{"formula": "SiO2-covered Si(110)", "case": "Si dangling bond (backed by three O) with added Cl (charge 0; 4.6 Å into the amorphous SiO2 from the interface; nearest its centre are Cl at 1.0 Å, Si at 1.0 Å and O at 2.1 Å) in a stack", "xc": "PBEsol on HSE06 geometries", "remark": "atoms' shifts narrowly missed their lab check; one small model of the interface", "change in initial-state O 1s binding energy caused by the defect at one atom 3.9 Å from its centre [eV]": -0.02, "change in initial-state Si 2p binding energy caused by the defect at one atom 4.0 Å from its centre [eV]": 0.01, "change in initial-state O 1s binding energy caused by the defect at one atom 4.1 Å from its centre [eV]": -0.02, "change in initial-state O 1s binding energy caused by the defect at one atom 4.2 Å from its centre [eV]": 0.02, "change in initial-state O 1s binding energy caused by the defect at one atom 4.4 Å from its centre [eV]": 0.03, "change in initial-state Si 2p binding energy caused by the defect at one atom 4.7 Å from its centre [eV]": -0.07}
{"formula": "a-Al2O3 on a-InGaZn4O7", "case": "O vacancy (charge +2; 0.1 Å into the amorphous Al2O3 from the interface; nearest its centre are Al at 2.0 Å, Zn at 2.1 Å and O at 2.2 Å) in a stack", "xc": "PBEsol on HSE06 geometries", "remark": "atoms' shifts narrowly missed their lab check; one small model of the interface; includes a wider rearrangement of the stack", "defect-induced O 1s core-level binding energy shift (initial-state approximation, single atom at 2.6 Å from the defect centre, lower-valued of 2 groups there) [eV]": 0.47, "defect-induced O 1s core-level binding energy shift (initial-state approximation, single atom at 2.6 Å from the defect centre, higher-valued of 2 groups there) [eV]": 1.11, "change in initial-state Al 2p binding energy caused by the defect at one atom 2.6 Å from its centre [eV]": 0.14, "change in initial-state O 1s binding energy caused by the defect at one atom 2.7 Å from its centre [eV]": 0.80, "change in initial-state O 1s binding energy caused by the defect at one atom 2.9 Å from its centre [eV]": 0.72, "change in initial-state Al 2p binding energy caused by the defect at one atom 3.0 Å from its centre [eV]": 0.49}
{"formula": "o-Hf0.5Zr0.5O2(100) on a-SiO2", "case": "O vacancy with added 2 H (charge +4; 0.4 Å into the amorphous SiO2 from the interface; nearest its centre are O at 0.6 Å, H at 1.2 Å and Si at 1.2 Å) in a stack", "xc": "PBEsol on HSE06 geometries", "remark": "atoms' shifts narrowly missed their lab check; one small model of the interface; the alloy is an ordered stand-in; the passivant doesn't stay bonded at the defect", "change in initial-state O 1s binding energy caused by the defect at one atom 0.6 Å from its centre [eV]": 2.40, "change in initial-state Si 2p binding energy caused by the defect at one atom 1.2 Å from its centre [eV]": 1.49, "change in initial-state O 1s binding energy caused by the defect at one atom 2.0 Å from its centre [eV]": 1.15, "mean defect-induced chemical shift of the oxygen 1s binding energy (initial state, 2 atoms at 2.4 Å from the defect centre) [eV]": 1.19, "change in initial-state Zr 3d binding energy caused by the defect at one atom 2.6 Å from its centre [eV]": 1.30, "change in initial-state Hf 4f binding energy caused by the defect at one atom 2.7 Å from its centre [eV]": 0.86}
{"formula": "HfO2-covered Si(001)", "case": "Si dangling bond (backed by two Si and one O) (charge 0; spin moment 1 μB; 0.5 Å into the Si from the interface; nearest its centre are Si at 0.0 Å, O at 1.7 Å and Si at 2.4 Å) in a stack", "xc": "PBEsol on HSE06 geometries", "remark": "atoms' shifts narrowly missed their lab check; one small model of the interface", "change in initial-state O 1s binding energy caused by the defect at one atom 3.7 Å from its centre [eV]": -0.01, "mean defect-induced chemical shift of the silicon 2p binding energy (initial state, 2 atoms at 3.7 Å from the defect centre) [eV]": 0.01, "change in initial-state O 1s binding energy caused by the defect at one atom 3.8 Å from its centre [eV]": -0.01, "change in initial-state Si 2p binding energy caused by the defect at one atom 3.9 Å from its centre [eV]": 0.00, "change in initial-state O 1s binding energy caused by the defect at one atom 4.0 Å from its centre [eV]": 0.01, "mean defect-induced chemical shift of the silicon 2p binding energy (initial state, 2 atoms at 4.0 Å from the defect centre) [eV]": 0.01}
{"formula": "a-HfO2 on a-In2O3", "case": "O vacancy with added S (charge +6; 2.2 Å into the amorphous HfO2 from the interface; nearest its centre are S at 0.0 Å, O at 1.5 Å and O at 1.5 Å) in a stack", "xc": "PBEsol on HSE06 geometries", "remark": "atoms' shifts narrowly missed their lab check; one small model of the interface; includes a wider rearrangement of the stack", "change in initial-state O 1s binding energy caused by the defect at one atom 3.5 Å from its centre [eV]": 0.66, "defect-induced Hf 4f core-level binding energy shift (initial-state approximation, single atom at 3.5 Å from the defect centre, lower-valued of 2 groups there) [eV]": 1.06, "defect-induced Hf 4f core-level binding energy shift (initial-state approximation, single atom at 3.5 Å from the defect centre, higher-valued of 2 groups there) [eV]": 1.13}